Crystal; Symmetry; Functional; Result; measured
Sc4Zr5; I4/mmm; DFT-r2SCAN; "Sc 3d PDOS at EF (states/eV/Sc atom) 1.02; Zr 4d PDOS at EF (states/eV/Zr atom) 1.26"; -
Ga₅Mn; #140; DFT-r2SCAN; "slope of ln(magnetic moment) vs. ln(volume) 1.25; bulk modulus (K) 66.0 GPa"; -
SiY₂Zn; #11; DFT-r2SCAN; net spin moment 0.16 μB/atom; -
Na5UO2(HSO4)(SO4)3·H2O; P-1; DFT-r2SCAN; "electron effective mass mn* (density of states) 36 m₀; effective DOS Nc (T = 300 K) 5.5e+21 cm^-3; spacing of the two lowest CBs 0.00 eV; hole mass 13 m₀; hole DOS mass mdh 11 m₀; NV (300 K) 9.2e+20 cm^-3"; -
CoNZr₂; #63; DFT-r2SCAN; "⟨q_Bader⟩(Zr) 1.62 e; ⟨q_Bader⟩(Co) -1.27 e; ⟨q_Bader⟩(N) -1.97 e"; -
TbOsGa3; Pm-3m; DFT-r2SCAN; "Drude plasma energy ħΩ_p 3.43 eV; Fermi-surface rms average of vF 4.34 ×10⁵ m/s; bulk resistivity × electron mean free path 21.2 ×10⁻¹⁶ Ω m²"; -
Ba₅Sr₄; #139; DFT-r2SCAN; E_form 0.01 eV per atom; -
F₈Pb₂Pt; #12; DFT-r2SCAN; "electric field gradient Vzz at Pb 18.1 ×10²¹ V/m²; ηQ(Pb) 0.74"; -
FePt; I41/amd; DFT-r2SCAN; "volume magnetization μ0M 1.50 T; DOS spin polarization at EF -63 %"; FePt (L1_0, P4/mmm): saturation magnetisation = 1.433 T
Au₂BiCa; #38; DFT-r2SCAN; "distance between nearest gold atoms 2.83 Å; first-neighbor distance r(Au–Bi) 2.91 Å; first-neighbor distance r(Ca–Au) 3.04 Å"; -
Cu₂Ge₂HfSc; #156; DFT-r2SCAN; "ε2^inter(0.5 eV) 18; ε2^inter(0.75 eV) 16; ε2^inter(1 eV) 19; ε2^inter(1.25 eV) 17; ε2^inter(1.5 eV) 21; ε2^inter(2 eV) 28"; -
MgRhTiZn; #99; DFT-r2SCAN; "electric field gradient Vzz at Mg -0.78 ×10²¹ V/m²; ηQ(Mg) 0.00; Mg NQCC (absolute value) 3.75 MHz; position of the highest-frequency peak in the magnesium NQR spectrum 1.13 MHz; electric field gradient Vzz at Ti 1.58 ×10²¹ V/m²; ηQ(Ti) 0.00"; -
AgMg₆Ni₂; #71; DFT-r2SCAN; "absorption cross section per unit volume of a small sphere in water from 400 to 700 nm 13 μm²/μm³; absorption cross section per unit volume of a small sphere in water from 700 to 1350 nm 3.9 μm²/μm³"; -
cadmium thiogermanate; #9; r²SCAN shifted to the HSE06 gap; "nb(589 nm) 2.47; index of refraction at 589 nm for light polarized 19° from the c-axis 2.48; refractive index at 589 nm in a direction 39° from the a axis 2.49"; -
MgNi2AsO6; P1; r²SCAN+U; "B/G ratio 1.99; P-wave velocity VP 7.60 km s⁻¹; shear wave velocity 4.17 km s⁻¹; average elastic wave velocity vm 4.65 km s⁻¹; TD 651 K; minimum phonon thermal conductivity 2.0 W/(m K)"; -
Ag₄AuZn₂; #55; DFT-r2SCAN; "Ag 4d electron count per atom (filled states) 9.9; occupied Ag 4d band center relative to the Fermi level -4.89 eV; Au 5d electron count per atom (filled states) 9.8; occupied Au 5d band center relative to the Fermi level -4.60 eV; Zn 3d electron count per atom (filled states) 10; occupied Zn 3d band center relative to the Fermi level -7.77 eV"; -